Simulation summary

B33 ZrNi (Cmcm), (001) slab, film thickness 8.1 Å / revPBE (remark: doubtful: it includes the strain energy of another functional's geometry) / surface energy γ 2.00 J m-2
Al1 As1 Ga1 Sb1 (P3m1), (11-20) slab, film thickness 8.4 Å / PBE+D3(BJ) / surface energy γ 0.65 J m-2
C11b NbSi2 (I4/mmm), (001) surface, 16.4 Å film / PBE (remark: doubtful: it includes the strain energy of another functional's geometry) / surface energy γ 1.76 J m-2
N2 Nb1 Ta1 (Imm2), (100) slab, film thickness 4.4 Å / r²SCAN (remark: doubtful: it includes the strain energy of another functional's geometry) / surface energy γ 3.30 J m-2
Al2 As2 Ga1 P1 (Imm2), (010) slab, film thickness 6.0 Å / PET-OMat-S (machine-learned potential) / surface energy γ 0.77 J m-2
CaF2-type nickel disilicide, (111) slab, film thickness 9.3 Å / PBE (remark: doubtful: it includes the strain energy of another functional's geometry) / surface energy γ 1.02 J m-2
Al3 As3 Ga2 P2 (R3m), (11-20) slab, film thickness 5.9 Å / PET-OMAD-S+D3(BJ) (machine-learned potential) / surface energy γ 1.11 J m-2
Pt3Ni4 (C2/m), (100) surface, 16.0 Å film / MEAM (force field) / surface energy γ 2.04 J m-2
Co1 Fe1 (R-3m), (10-10) slab, film thickness 5.0 Å / MEAM (force field) / surface energy γ 2.27 J m-2
galena (lead(II) sulfide) (Fm-3m), (110) slab, film thickness 18.8 Å / PBEsol / surface energy γ 0.48 J m-2
LuAgSe2 (P212121), (001) surface, 20.1 Å film / PBEsol / surface energy γ 0.53 J m-2
ZnSnTe3 (R3m), (11-20) surface, 6.3 Å film / PBEsol / surface energy γ 0.35 J m-2
Ga1 O3 Sc1 (C2/m), (100) slab, film thickness 12.5 Å / PBEsol / surface energy γ 0.61 J m-2
β-tin(II) telluride, (001) slab, film thickness 18.9 Å / LDA (remark: doubtful: it includes the strain energy of another functional's geometry) / surface energy γ 0.30 J m-2
orthorhombic platinum silicide (Pnma), (001) slab, film thickness 11.8 Å / MACE-MPA-0 (machine-learned potential) / surface energy γ 1.39 J m-2
Ru2GeSi (P21), (100) surface, 4.8 Å film / PET-OMAD-S (machine-learned potential) / surface energy γ 1.95 J m-2
Li2AuNiO4 (I-4m2), (100) surface, 4.3 Å film / PW91 / surface energy γ 0.53 J m-2
cadmium (I4/mmm), (101) slab, film thickness 13.9 Å / PBEsol / surface energy γ 0.73 J m-2 [measured: Cd (phase not stated): mean surface energy = 0.675 J/m² (563 to 573 K)]
Co1 Ni1 Si4 (R-3m), (11-20) slab, film thickness 7.5 Å / PBEsol / surface energy γ 1.76 J m-2
S1 Se1 Sn1 (Imma), (110) slab, film thickness 10.6 Å / PBEsol / surface energy γ 0.34 J m-2
niobium diarsenide (C2/m), (010) slab, film thickness 6.8 Å / PBE / surface energy γ 1.50 J m-2
C2 Mo3 N2 Ti1 (P-3m1), (11-20) slab, film thickness 4.3 Å / r²SCAN / surface energy γ 3.14 J m-2
Ga1 In1 P2 (P3m1), (11-20) slab, film thickness 8.1 Å / PBE / surface energy γ 0.51 J m-2
AuCuSb (Pmm2), (010) surface, 10.5 Å film / WC (remark: doubtful: it includes the strain energy of another functional's geometry) / surface energy γ 0.93 J m-2